Computed values

Mg2RuH6 (Fm-3m, No. 225); r²SCAN (remark: has imaginary modes; without LO-TO splitting); highest-frequency Γ mode without LO–TO splitting 2048 cm-1
Pr2Tl (Pmmn, No. 59); r²SCAN (remark: without LO-TO splitting); highest-frequency Γ mode without LO–TO splitting 129 cm-1
CuBe2GaS4 (I-42m, No. 121); r²SCAN (remark: without LO-TO splitting); highest-frequency Γ mode without LO–TO splitting 558 cm-1
BiGaO3 (P4mm, No. 99); r²SCAN (remark: has imaginary modes; without LO-TO splitting); highest-frequency Γ mode without LO–TO splitting 656 cm-1
Ba2HfSe2S2 (I4/mmm, No. 139); r2SCAN+rVV10 (remark: without LO-TO splitting); highest-frequency Γ mode without LO–TO splitting 355 cm-1
Na3Ir(NO2)6 (R-3m, No. 166); r²SCAN (remark: without LO-TO splitting); highest-frequency Γ mode without LO–TO splitting 1493 cm-1
Cu2MgSiTeSe3 (Cm, No. 8); r²SCAN (remark: without LO-TO splitting); highest-frequency Γ mode without LO–TO splitting 395 cm-1
Ba3Si2As4 (C2/c, No. 15); r2SCAN+rVV10 (remark: without LO-TO splitting); highest-frequency Γ mode without LO–TO splitting 447 cm-1
CaBi(BO3)2 (R-3); r²SCAN (remark: without LO-TO splitting); highest-frequency Γ mode without LO–TO splitting 1206 cm-1
BaIn(BF4)F2 (P1, No. 1); r2SCAN+rVV10 (remark: without LO-TO splitting); highest-frequency Γ mode without LO–TO splitting 1106 cm-1
SrPt5 (P6/mmm, No. 191); r²SCAN (remark: without LO-TO splitting); highest-frequency Γ mode without LO–TO splitting 207 cm-1
Y2Bi2O7 (Cm, No. 8); r²SCAN (remark: without LO-TO splitting); highest-frequency Γ mode without LO–TO splitting 624 cm-1
Ca(HF2)2 (Fddd); r²SCAN (remark: without LO-TO splitting); highest-frequency Γ mode without LO–TO splitting 1486 cm-1
Cs2Te (Pnma, No. 62); r2SCAN+rVV10 (remark: without LO-TO splitting); highest-frequency Γ mode without LO–TO splitting 91 cm-1
UTiNb2O10 (Fddd); r²SCAN (remark: without LO-TO splitting); highest-frequency Γ mode without LO–TO splitting 985 cm-1
CsCl-type VMn; r²SCAN (remark: without LO-TO splitting); highest-frequency Γ mode without LO–TO splitting 252 cm-1
Ca3Ga2Sn2SiO12 (I41/acd, No. 142); r²SCAN (remark: without LO-TO splitting); highest-frequency Γ mode without LO–TO splitting 939 cm-1
AgInSnSe3 (Cmcm, No. 63); r2SCAN+rVV10 (remark: has imaginary modes; without LO-TO splitting); highest-frequency Γ mode without LO–TO splitting 210 cm-1
SrCa2ZnO4 (Cmcm); r²SCAN (remark: has imaginary modes; without LO-TO splitting); highest-frequency Γ mode without LO–TO splitting 634 cm-1
KCoO2 (I-42d, No. 122); r2SCAN+U (remark: without LO-TO splitting); highest-frequency Γ mode without LO–TO splitting 714 cm-1
Al2MoO6 (P42/mnm, No. 136); r²SCAN (remark: without LO-TO splitting); highest-frequency Γ mode without LO–TO splitting 872 cm-1
SnSiO3 (R-3, No. 148); r2SCAN+rVV10 (remark: without LO-TO splitting); highest-frequency Γ mode without LO–TO splitting 811 cm-1
LiUO3 (R3c, No. 161); r2SCAN+U (remark: without LO-TO splitting); highest-frequency Γ mode without LO–TO splitting 752 cm-1
PdB2O4 (I-42d, No. 122); r²SCAN (remark: without LO-TO splitting); highest-frequency Γ mode without LO–TO splitting 1176 cm-1